First-principles data

1. polar orthorhombic (Pca21) Hf0.5Zr0.5O2 with Gd on 3.12% of the cation sites, Sc on 3.12% of the cation sites and compensating vacancies on 1.56% of the O sites, stress-free, one quasi-random Hf15Zr15GdScO63 cell, uniform polarization reversal with the polar and spacer layers swapping roles: DFT-PBEsol (remark: the same calculation in r2SCAN+rVV10 missed its lab check; another path to the same state is lower; real films switch at far lower fields) intrinsic coercive field from the path's steepest slope (forward) 15.8 MV/cm, intrinsic coercive field from the path's steepest slope (backward) 13.0 MV/cm